First-principles data

formula  system  method  remark  isotropic ²⁹Si hyperfine coupling a [MHz]  axial ²⁹Si hyperfine coupling b (A∥ = a + 2b) [MHz]
c-silicon  osmium interstitial, charge +1, spin 1/2, about D2d symmetry, nucleus: Si with 4 Si at 2.33 to 2.36 Å, 4.79 Å from the atom with the most spin, mean of 4 alike  DD-PBE0 on HSE06 geometries  sensitive to the k-mesh; the isotropic part lacks core polarization  4.24  0.28
beta-silicon nitride  arsenic atom occupying a silicon lattice site, charge -2, spin 1/2, about C1 symmetry, nucleus: Si with 4 N at 1.70 to 1.75 Å, 2.7 Å from the atom with the most spin  PBEsol on HSE06 geometries  this charge is never the stable one; the isotropic part lacks core polarization  -16.2  -1.69